DFT results

crystal, symmetry, measured, theory, compression modulus [GPa]
beta2-Na2ThF6, -, -, r²SCAN+rVV10, 62
lithium iron nitride, Ibam, -, r²SCAN+rVV10, 96
cubic Laves phase ZrMo2, -, "bulk modulus = 200.4 GPa (C15 Laves, polycrystal, sample with 5% Mo, corrected for porosity, ultrasonic pulse-echo)", DFT-PBE, 189
RuH, Fm-3m, -, DFT-PBE, 276
Ti3W2O11Cl2, P21, -, r²SCAN+rVV10, 55
PbCu2O2, C2/c, -, r²SCAN+rVV10, 64
SrWMoO7, Aem2, -, DFT (r2SCAN), 21
VMoN2, P63/mmc, -, DFT-PBE, 343
W2Ni3B, P63/mmc, -, DFT (r2SCAN), 299
La2O2(O2), C2/m, -, DFT (r2SCAN), 128
ScMgSi, I4/mmm, -, DFT (r2SCAN), 79
ScRh2Si2, I4/mmm, -, DFT (r2SCAN), 177